Computed values

[RPBE ΔSCF on r2SCAN+rVV10 geometries] uncovered (111) face of rhodium, surface Rh atom (bonded to 9 Rh, and to F of the adsorbate; level with the adsorbate-free surface's top heavy atom; one of 5 alike) beside reacted SF6 (split into F3S (on Rh) and 3 × F (on Rh)), 1.01 nm⁻² coverage (remark: its lab check passed, but had no case like this; other products may be lower): core-level Rh 3d5/2 binding energy (from the Fermi level, calibrated to one measured line) = 306.84 eV, core-level Rh 3d5/2 binding-energy shift (relative to the substrate's own line) = -0.38 eV
[transition-state theory on optB88-vdW//r2SCAN+rVV10] wurtzite CoO(0001) with 5.7 bridging OH per nm² (a model of cobalt's native oxide), bis(cyclopentadienyl)ruthenium adsorbed, 1.40 nm² cell (remark: not checked against measurements; this method nearly closes the oxide's gap): Arrhenius activation energy of molecular desorption (250 °C) = 0.67 eV, log10 of the rate constant of molecular desorption in s⁻¹ (150 °C) = 8.3, log10 of the rate constant of molecular desorption in s⁻¹ (250 °C) = 9.8, log10 of the rate constant of molecular desorption in s⁻¹ (350 °C) = 10.9, log10 of the rate constant of molecular desorption in s⁻¹ (450 °C) = 11.6
[r2SCAN ΔSCF on r2SCAN+rVV10 geometries] hydroxyl-covered monoclinic HfO₂(1̄11) with OH densities of 2.3 nm⁻² (terminal) and 2.3 nm⁻² (bridging), C atom (bonded to 3 H and S) of intact adsorbed MeSO3H, 0.76 nm⁻² coverage (remark: its lab check passed, but had no case like this; at best metastable, as a reacted form is lower): core-level C 1s binding energy (from the vacuum level of the adsorbate-free surface, calibrated to one measured line) = 292.23 eV
[r2SCAN] TiN [Fm3̄m], pulled along [100] under a steady isostatic pressure of 8 GPa, otherwise free to deform, stress and strain zeroed after pressurization (remark: not checked against measurements; in r2SCAN an instability sets in before the peak): ideal tensile strength (first peak of the true stress) = 40.5 GPa, engineering tensile strain at the peak stress = 15 %
[r2SCAN with half a core hole] amorphous InGaZnO_x (In/Ga/Zn molar ratio 2/2/1), O atom (neighbours Zn at 1.91 Å (which has 4 O), In at 2.14 Å (6 O), In at 2.18 Å (5 O), In at 2.25 Å (6 O)), undefected host, quenched structure no. 1, broadening width 1 eV, energies corrected to reproduce the experimental peak in ZnO (remark: such values missed their lab check; a learned potential made the glass): onset of the O K-edge absorption (where the cross-section reaches 0.25 Mb) = 531.54 eV, centroid of the O K-edge absorption (over 528 to 548 eV) = 538.89 eV, peak energy of the O K-edge absorption (1st of 3 peaks) = 533.6 eV, peak energy of the O K-edge absorption (2nd of 3 peaks) = 538.5 eV, peak energy of the O K-edge absorption (3rd of 3 peaks) = 546.5 eV
[r2SCAN ΔSCF on r2SCAN+rVV10 geometries] bare (100)-oriented silicon surface with asymmetric dimers in a primitive (2×2) pattern, O atom (bonded to C, and to Si of the surface; O-C 1.31 Å, O-surface Si 1.83 Å) of intact adsorbed W(CO)6, 0.85 nm⁻² coverage (remark: its lab check passed, but had no case like this; at best metastable, as a reacted form is lower; less sure, as electrons probably drifted into a level that the hole pulls down): core-level O 1s binding energy (from the vacuum level of the adsorbate-free surface, calibrated to one measured line) = 537.26 eV
[transition-state theory on ωB97M-V//r2SCAN+rVV10] amorphous SiO2 with 4.1 OH per nm², reaction O-H* + SiPh(OMe)3 → O-SiPh(OMe)2* + MeOH (first ligand exchange), 1.45 nm² cell (remark: r2SCAN+rVV10 missed its lab check on barriers; one patch of a glass that a learned potential made): log10 of the rate constant of crossing the barrier in s⁻¹ (from the adsorbed state, 100 °C) = -4.9, log10 of the rate constant of crossing the barrier in s⁻¹ (from the adsorbed state, 200 °C) = -1.2, log10 of the rate constant of crossing the barrier in s⁻¹ (from the adsorbed state, 300 °C) = 1.2, log10 of the rate constant of crossing the barrier in s⁻¹ (from the adsorbed state, 400 °C) = 2.8
[r2SCAN on r2SCAN+rVV10 geometries] gaseous 1,2,4-triazole, N atom (bonded to 2 C), one molecule in free space: Bader charge of N (ground state) = -1.25 e, Bader charge of N (with the core hole, counting its charge) = -1.10 e
[ωB97M-V/C-PCM//B3LYP-D4] Ge–Sn bond cleavage in GeF₃-SnH₃ (a cluster model of GeSn) by HF₂⁻ in aqueous solution, associative pathway, 3 additional explicit waters, etchant concentration 1 mol/L (remark: this method missed its lab check): Gibbs energy of the third intermediate relative to the separated reactants (with the bond broken and a new group on the center, 25 °C) = 93.7 kJ/mol, Gibbs energy of the fourth transition state relative to the separated reactants (H transfer, 25 °C) = 92.9 kJ/mol, Gibbs energy of the product complex relative to the separated reactants (25 °C) = -38.1 kJ/mol
[transition-state theory on optB88-vdW//r2SCAN+rVV10] a-Al₂O₃ with a surface OH coverage of 7.2 per nm², reaction WF6 → WF5* + F* at a full inhibitor layer of acetic acid (bound by AcOH + OH* → C2H3O2* + H2O; 5.4 per nm²), 1.11 nm² slab cell, gas phase at 10 Pa (remark: not checked against measurements; from a constrained structure, not a true saddle; one patch of a glass that a learned potential made; the reference layer relaxed to a lower form; the slab has a lower form; with estimated vibrations): log10 of the rate constant of the reaction from the adsorbed state in s⁻¹ (400 °C) = -0.2
[transition-state theory with Eckart tunneling on ωB97M-V//ωB97X-D3(BJ)] MoO₂Cl₂ + SiH₃N(CH₃)₂ → MoO₂(N(CH₃)₂)Cl + SiH₃Cl metathesis in the gas phase (remark: not checked against measurements): log10 of the reaction probability per collision (100 °C, high-pressure limit) = -9.5, log10 of the reaction probability per collision (200 °C, high-pressure limit) = -8.9, log10 of the reaction probability per collision (300 °C, high-pressure limit) = -8.5, log10 of the reaction probability per collision (400 °C, high-pressure limit) = -8.2
[LAK + Boltzmann transport with a constant relaxation time] Pd₅ZnSe [P4/mmm], r2SCAN lattice parameters and atomic positions (remark: the same calculation in r2SCAN missed its lab check on Hall coefficients for a constant mean free path; a component's sign depends on the scattering that is assumed): ordinary weak-field Hall coefficient at 295 K (negative if electron-like) (field along a) = 5.26 ×10⁻¹⁰ m³/C, ordinary weak-field Hall coefficient at 295 K (negative if electron-like) (field along c) = 5.80 ×10⁻¹⁰ m³/C, ordinary weak-field Hall coefficient at 295 K (negative if electron-like) (averaged over directions) = 5.44 ×10⁻¹⁰ m³/C
[transition-state theory on ωB97M(2)//PBE0-D3(BJ)] gas-phase reaction TiBr4 + NH3 → TiBr3(NH2) + HBr (remark: not checked against measurements; the barrier from the reactants' complex may be much higher): log10 of the rate per molecule in s⁻¹ under 100 Pa of the co-reactant (200 °C) = -7.1, log10 of the rate per molecule in s⁻¹ under 100 Pa of the co-reactant (300 °C) = -5.2, log10 of the rate per molecule in s⁻¹ under 100 Pa of the co-reactant (400 °C) = -3.9
[RPBE + dilute-defect thermodynamics with r2SCAN vibrations] RuSi [Pm3̄m], Si on the Ru site (Si_Ru) (remark: not checked against measurements): log10 of the equilibrium concentration per lattice site at 400 °C (stoichiometric crystal) = -17.7, log10 of the equilibrium concentration per lattice site at 400 °C (0.2 at.% excess Ru) = -21.5, log10 of the equilibrium concentration per lattice site at 400 °C (0.2 at.% excess Si) = -13.9
[harmonic transition-state theory on RPBE//rev-vdW-DF2] dissociation of adsorbed SiF₃N(CH₃)₂ into SiF₂N(CH₃)₂* and F* on Si-terminated NiSi₂(111) (remark: DFT didn't follow the whole path): log10 of the backward rate constant in s⁻¹ (300 °C, per site at unit coverages) = 2.3, log10 of the reaction probability per collision from the gas (300 °C) = -17.7
[transition-state theory on rev-vdW-DF2//r2SCAN+rVV10] bare Ir(111) facet, reaction NMe2* + H* → HNMe2 (ligand's removal by adsorbed hydrogen; following HNMe2 → NMe2* + H*), in-plane supercell area 1.02 nm² (remark: not checked against measurements; the products lie above the transition state): log10 of the rate constant of crossing the barrier in s⁻¹ (100 °C) = 5.6, log10 of the rate constant of crossing the barrier in s⁻¹ (200 °C) = 7.3, log10 of the rate constant of crossing the barrier in s⁻¹ (300 °C) = 8.4, log10 of the rate constant of crossing the barrier in s⁻¹ (400 °C) = 9.1
[r2SCAN+rVV10] slab model of the monoclinic ZrO₂ (111) surface (P21/c, free-standing, 8 cation layers), each surface carrying 4 added H₂O per 49 Å² (remark: not checked against measurements): mean bond length in cation layer 1 (counted from the surface, mean of both faces) = 2.145 Å, mean bond length in cation layer 2 (counted from the surface, mean of both faces) = 2.140 Å, mean bond length in cation layer 3 (counted from the surface, mean of both faces) = 2.142 Å, mean bond length in cation layer 4 (counted from the surface, mean of both faces) = 2.143 Å
[r2SCAN+rVV10] one molecule of H₂O on freestanding holey graphene with one carbon hexagon removed and the 6 C atoms bordering the hole exchanged for O: zero-point correction to the energy relative to the free gas (at the transition state for passing through) = 0.097 eV
[LDA] wz-AlN with B on 25% of all cation sites, ordered into alternate cation layers along c, unstrained Al₃₆B₁₂N₄₈ supercell (remark: the same calculation in HSE06 missed its lab check): calculated band gap (counting any defect levels) = 3.3 eV
[PBEsol on HSE06 geometries] InGaZnO₄ [P2/m], Zn on the Ga site (Zn_Ga), Ga and Zn ordered in rows, charge 0, spin 1/2, about Cs symmetry, nucleus: O with 1 Ga at 1.94 Å and 3 In at 2.21 to 2.25 Å, 2.73 Å from the atom with the most spin: isotropic ¹⁷O hyperfine coupling a = 1.29 MHz, axial ¹⁷O hyperfine coupling b (A∥ = a + 2b) = -2.83 MHz, quadrupole coupling eQVzz/h of ¹⁷O = -1.40 MHz, net spin on the atom (in its Voronoi cell) = 0.016 electrons
[CCSD(T)//ωB97X-D3(BJ)] gaseous GaEt2, name: diethylgallium (remark: not checked against measurements): vertical ionization energy = 6.78 eV, adiabatic ionization energy = 5.82 eV, vertical electron affinity = 0.75 eV, adiabatic electron affinity = 1.12 eV, anion vertical detachment energy = 1.38 eV
[r2SCAN] Al₃Ir [P6₃/mmc], r2SCAN lattice parameters and atomic positions: mean Fermi velocity = 6.61 ×10⁵ m/s
[scalar-relativistic CCSD(T)] isolated S⁰–Ar⁰ atom pair, b = 0 trajectory on the lowest electronic state found, as a function of relative translational energy (remark: not checked against measurements): distance of closest approach (at 1000 eV) = 0.4398 Å
[PBEsol on HSE06 geometries] 4H-SiC, W on the Si site (W_Si), 4H polytype, charge +1, spin 1/2, on the quasi-cubic site of Si, about Cs symmetry, nucleus: Si with 4 C at 1.87 to 1.90 Å, 3.09 Å from the atom with the most spin (remark: the isotropic part lacks core polarization): isotropic ²⁹Si hyperfine coupling a = -77.5 MHz, axial ²⁹Si hyperfine coupling b (A∥ = a + 2b) = -3.65 MHz